{"formula": "gas-phase reaction Ag(hfac)(C2H4) → Ag(hfac) + C2H4", "case": "hfac: hexafluoroacetylacetonato", "xc": "ωB97M(2)//PBE0-D3(BJ)", "remark": "not checked against measurements", "bond dissociation enthalpy at 298 K [kJ mol⁻¹]": 116.7}
{"formula": "freestanding monolayer h-BN with Zn substituted at the B site", "xc": "rev-vdW-DF2", "remark": "depends on the cell's size; not checked against measurements", "formation energy when neutral (from hcp Zn and α-B) [eV]": 6.59}
{"formula": "the reaction MoO2(NH2)Br2* → MoO2(NH2)Br* + Br* on Mo/N-terminated β-Mo2N(001)", "xc": "rev-vdW-DF2", "r(Mo···Br) of the scissile bond in the transition structure [angstrom]": 3.19, "abs(ν_imag) at the TS, rigid slab [cm-1]": 38, "net atomic Bader charges summed over the adsorbate in the transition state [e]": -1.60, "ZPE correction to Ea,fwd [eV]": -0.01}
{"formula": "amorphous Ta2O5 surface with an OH density of 4.7 nm⁻²", "case": "reaction O-H* + MoO2Cl2 → O-MoO2Cl* + HCl at a full inhibitor layer of (dimethylamino)trimethylsilane (bound by SiMe3(NMe2) + H* → SiC3H9* + C2H7N; 3.9 per nm²), less one molecule per cell,, 1.27 nm² cell", "xc": "r²SCAN+rVV10", "remark": "not checked against measurements; one patch of a glass that a learned potential made; the slab has a lower form", "ΔETS (vs. separated reactants) [eV]": 0.03, "barrier height measured from the adsorbed state [eV]": 0.84, "ETS(inhibited) − ETS(uninhibited), each at its best site [eV]": 1.28, "reaction energy to the adsorbed products, relative to the separated reactants [eV]": -0.60, "reaction energy including product desorption, relative to the separated reactants [eV]": -0.26}
{"formula": "rutile TiO2", "case": "(110) film at -3% biaxial strain, space group Imma, the ideal rutile cell's axes a ≤ b", "xc": "DFT (PBEsol)", "remark": "the same calculation in r2SCAN+rVV10 missed its lab check; functionals give different space groups; r2SCAN+rVV10 missed a lab check of how strain shifts anatase's soft mode; undoped rutile TiO2 comes out much too soft", "soft-mode frequency (E ∥ a) [cm-1]": 122, "b-axis soft-mode frequency [cm-1]": 122, "soft TO mode frequency for E ∥ c [cm-1]": 109, "fractional soft-mode contribution to ε_ion along a": 0.23, "soft-mode fraction of the ionic dielectric constant along b": 0.23, "proportion of the ionic dielectric response along c arising from the soft phonon": 0.44}
{"formula": "wurtzite GaN co-doped with Mg (33.3% of cation sites) and Ta (16.7% of cation sites)", "case": "stress-free, one quasi-random Ga24Mg16Ta8N48 cell", "xc": "r²SCAN+rVV10", "mean Born effective charge of N, ⊥ c [e]": -2.63, "mean Z*33 of N (3 ∥ c) [e]": -2.81}
{"formula": "bare Pt(111) surface relative to amorphous SiO2 with 4.1 OH nm⁻²", "case": "initial uptake of HfCl4 after the inhibitor trimethoxy(propyl)silane (100 Pa; a layer with a one-molecule gap in each cell wherever it stays), precursor at 10 Pa", "xc": "transition-state theory on rev-vdW-DF2//r²SCAN+rVV10 (no better than guessing on published processes)", "remark": "this method missed its lab check on sticking probabilities; first steps on ideal surfaces, not a film's selectivity; one patch of a glass that a learned potential made; the slab has a lower form; this approach missed its lab check on selectivity; uptake on Pt(111) is rough", "log10(R_Pt(111)/R_SiO2) for uptake at 150 °C": 0.1}
{"formula": "NH2 on hydroxylated β-Ga2O3(010) with 5.8 nm⁻² terminal and 5.8 nm⁻² bridging OH", "case": "coverage 0.73 per nm², intact", "xc": "r²SCAN+rVV10", "shortest N(adsorbate)-Ga(surface) bond length [angstrom]": 2.10, "largest Δr(N–H) upon adsorption [angstrom]": -0.006}
{"formula": "barium-doped HfO2 in the polar Pca2_1 phase, Ba on 3.12% of cation sites with compensating V_O on 1.56% of O sites", "case": "(001) film at 0% biaxial strain, one quasi-random Hf31BaO63 cell", "xc": "DFT (PBEsol)", "remark": "not checked against measurements", "cell parameter a [angstrom]": 5.249, "unit-cell parameter b [angstrom]": 5.020, "unit-cell edge c [angstrom]": 5.069}
{"formula": "bare Ru(0001)", "case": "reaction [C4H10O3P]H* + RuCp2 → [C4H10O3P]Ru(C5H5)* + CpH (RuCp2 = bis(cyclopentadienyl)ruthenium) at a full inhibitor layer of butylphosphonic acid (bound by BuPO3H2 → PC4H10O3* + ½ H2; 5.7 per nm²), less one molecule per cell,, 1.57 nm² cell, gas at 10 Pa", "xc": "transition-state theory on r²SCAN+rVV10", "remark": "not checked against measurements; from a constrained structure, not a true saddle; the reference layer relaxed to a lower form; with estimated vibrations", "log10 of the forward prefactor in s⁻¹ at 250 °C, with the adsorbed state as the initial state": 12.1, "log10 of the first-order rate constant for reaction of the adsorbed species, in s⁻¹, at 250 °C": -18.5}
{"formula": "zinc-blende SiC", "case": "zinc substitutional on silicon, in its lowest form at each charge", "xc": "HSE06 hybrid DFT", "remark": "not checked against measurements", "hydrostatic strain-induced shift in formation energy for charge state q = -2 at ΔV/V = -1.5%, with EF at the valence band maximum [meV]": 129, "hydrostatic strain-induced shift in formation energy for charge state q = -2 at ΔV/V = +1.5%, with EF at the valence band maximum [meV]": -129, "ΔEf at -2% biaxial strain in the (001) plane, lowest-energy defect orientation, q = -2, EF = E_VBM [meV]": 42, "ΔEf at +2% biaxial strain in the (001) plane, lowest-energy defect orientation, q = -2, EF = E_VBM [meV]": -547, "change in defect formation energy at -1% strain under uniaxial stress along [110] for charge state -2, most favorable orientation, Fermi level at the VBM [meV]": -80, "change in defect formation energy at +1% strain under uniaxial stress along [110] for charge state -2, most favorable orientation, Fermi level at the VBM [meV]": -144}
{"formula": "W", "sg": "Im-3m", "case": "Ni_W at the unstable stacking fault along the 1/2[1-11] slip path on (110)", "xc": "RPBE on r²SCAN geometries", "remark": "not checked against measurements; the reference site may not be converged", "E_seg at the site nearest the fault plane, negative for binding [eV]": -0.871}
{"formula": "gas-phase dissociative electron attachment e⁻ + EtPO3H2 → CH3CH2P(O)OH⁻ + OH", "case": "parent molecule: ethylphosphonic acid", "xc": "ωB97M-V//ωB97X-D3(BJ)", "remark": "not checked against measurements", "0 K thermochemical limit for the reaction [eV]": 3.24}
{"formula": "the reaction NH* → H* + N* on Si-terminated C54-TiSi2(111)", "xc": "harmonic transition-state theory on rev-vdW-DF2", "remark": "this method missed its lab check on barriers", "log10 of the forward rate coefficient in s⁻¹ at 200 °C": 2.8, "log10 of the forward rate coefficient in s⁻¹ at 300 °C": 4.7, "log10 of the forward rate coefficient in s⁻¹ at 400 °C": 6.0, "base-10 logarithm of the per-site reverse rate constant in s⁻¹ at 300 °C and unit coverages": 2.1}
{"formula": "amorphous SiO2 between TaN(001) electrodes with 4.0 more O per nm²", "case": "O atom (bonded to 2 Si at 1.64 to 1.66 Å with an angle of 134°; 5.3 Å into the amorphous SiO2 from the electrode's outer plane) in a stack", "xc": "r²SCAN ΔSCF", "remark": "atoms' shifts narrowly missed their lab check; one small model of the interface; the shift's zero is unsure by a few tenths of an eV", "core-level shift (CLS) of O 1s from its mean binding energy in amorphous SiO2 between 3 and 5.5 Å from the metal [eV]": -0.03}
{"formula": "the reaction Rh(CH2CHCH2)(CO)* → Rh(CO)* + CH2CHCH2* on Rh(111)", "xc": "harmonic transition-state theory on RPBE//rev-vdW-DF2", "remark": "DFT didn't follow the whole path", "log10 of the forward rate coefficient in s⁻¹ at 200 °C": 6.9, "log10 of the forward rate coefficient in s⁻¹ at 300 °C": 7.8, "log10 of the forward rate coefficient in s⁻¹ at 400 °C": 8.5, "base-10 logarithm of the per-site reverse rate constant in s⁻¹ at 300 °C and unit coverages": 11.0}
{"formula": "GaF3(01-12) at its fivefold site", "case": "reaction Ga* + F* + CH4(g) → Ga(CH3)* + HF(g) at a top Ga atom (originally bonded to 5 F), 2.01 nm² cell", "xc": "ωB97M-V//r²SCAN+rVV10", "remark": "not checked against measurements; a state may be metastable", "ligand uptake energy (negative = exothermic) [eV]": 1.49}
{"formula": "α-cristobalite SiO2(101) with 4.9 single silanols per nm²", "case": "O atom (in Cl3HOW; bonded to H and W) of the adsorbed product of the step O-WCl4* + H2O → O-WCl3(OH)* + HCl (earlier: WCl5 binds at O-H and loses Cl as HCl), coverage 0.61 per nm²", "xc": "HSE06 ΔSCF on r²SCAN+rVV10 geometries", "remark": "not checked against measurements; the product may have lower forms; less sure, as electrons probably drifted into a level that the hole pulls down", "O 1s core-level shift with respect to O bound to 2 H atoms in gaseous H2O [eV]": -1.85}
{"formula": "antimonselite (Sb2Se3)", "case": "boron substitutional on antimony, on the 4c site with 6 Se neighbours at a mean 2.95 Å", "xc": "HSE06 hybrid DFT", "remark": "a further charge may be stable; a charge may not be stable", "highest stable charge state [e]": 0.00}
{"formula": "fluorinated bixbyite In2O3(111), with 3.4 F per nm²", "case": "ligand transfer F* + AlCl(CH3)2 → CH3* + AlFCl(CH3), which hands CH3 to a top In atom (originally bonded to 3 O and 3 F), 1.78 nm² cell", "xc": "r²SCAN+rVV10", "C-In distance of the newly formed bond in the product [angstrom]": 2.20}
{"formula": "free-standing (101) slab of monoclinic (P21/c) HfO2 with 5 cation layers", "case": "bare", "xc": "r²SCAN+rVV10", "remark": "not checked against measurements", "avg. cation Bader charge, cation layer no. 1 from higher-vacuum-level surface [e]": 2.56, "avg. cation Bader charge, cation layer no. 2 from higher-vacuum-level surface [e]": 2.63, "avg. cation Bader charge, cation layer no. 3 from higher-vacuum-level surface [e]": 2.65, "avg. cation Bader charge, cation layer no. 4 from higher-vacuum-level surface [e]": 2.64, "avg. cation Bader charge, cation layer no. 5 from higher-vacuum-level surface [e]": 2.55}
{"formula": "buckhornite (AuBiPb2Te2S3)", "case": "r2SCAN structure, axes a < c < b", "xc": "HSE06 hybrid DFT", "remark": "without dispersion, so weakly bound layers or chains may lie too far apart", "areal ballistic conductance for transport normal to the (001) plane [×10¹⁵ S/m²]": 0.00458, "areal ballistic conductance for transport normal to the (100) plane [×10¹⁵ S/m²]": 0.103, "areal ballistic conductance for transport normal to the (010) plane [×10¹⁵ S/m²]": 0.0845, "areal ballistic conductance for transport normal to the (110) plane [×10¹⁵ S/m²]": 0.107, "areal ballistic conductance for transport normal to the (101) plane [×10¹⁵ S/m²]": 0.0943, "areal ballistic conductance for transport normal to the (011) plane [×10¹⁵ S/m²]": 0.0516}
{"formula": "amorphous InZnO_x (In/Zn = 2/1)", "case": "In atom (bonded to 5 O at 2.08 to 2.27 Å), defect-free, quenched sample 2", "xc": "HSE06 on r²SCAN geometries", "remark": "such values missed their lab check, which had only other elements; a learned potential made the glass", "indium-115 quadrupolar coupling C_Q [MHz]": 299}
{"formula": "amorphous Ga-Zn oxide (Ga:Zn = 5:1)", "case": "Ga atom (neighbours O at 1.88, 1.92, 2.00, 2.01 and 2.02 Å; nearest metal Ga at 2.85 Å; 4.24 Å from the defect) at an O vacancy (charge +1; the missing O was bonded to 3 Ga; nearest metals Ga at 1.6 Å, Ga at 2.7 Å, Ga at 2.8 Å, Ga at 3.1 Å and Ga at 3.4 Å)", "xc": "LAK on r²SCAN geometries", "remark": "not checked against measurements; a learned potential made the glass; the isotropic part lacks core polarization; this form is never the stable one in HSE06", "⁶⁹Ga isotropic hyperfine coupling constant [MHz]": 76.7, "principal value of A(⁶⁹Ga) with the smallest magnitude [MHz]": 73.8, "⁶⁹Ga hyperfine coupling Ayy (intermediate-magnitude principal value) [MHz]": 73.9, "principal ⁶⁹Ga HFCC (largest in magnitude) [MHz]": 82.3}